First-principles data

The reaction Si-O + HCl → Si-Cl + H-O of one molecule with one Si-O bond in amorphous Si36F8O68 representing fluorosilicate glass (SiOF) with 7 at.% F (at one 1.59 Å bond picked as typical, with the attacked Si bonded to 1 F and 3 O, and the leaving O to 2 Si at an angle of 153° to the bond) was studied in transition-state theory on r2SCAN+rVV10 (remark: not checked against measurements; the glass is a bond-switching model; rough, as the saddle's unstable mode wasn't resolved; the attacked bond doesn't fully break; no tunnelling or back reaction), where its common logarithm of the preexponential factor A in s⁻¹ (T = 900 °C, zero-point contribution included) equals 11.5. The etch step (*CH2)(*O)2SiF + H2O(g) → (*CH2)(*O)SiF(OH) + *OH (H2O breaking the Si-O back bond; CH2 in place of one of the site's O neighbours) on hydroxylated α-cristobalite SiO2(101) (4.9 OH/nm², single silanols) (simulation box with 1.63 nm² in-plane area) was studied in r2SCAN+rVV10 (remark: not checked against measurements), where its reactant adsorption energy (negative if bound) equals -0.67 eV, its reaction energy from separated reactants to product equals -0.10 eV and its ΔE_rxn (separated reactants → product, best site found) equals -0.18 eV.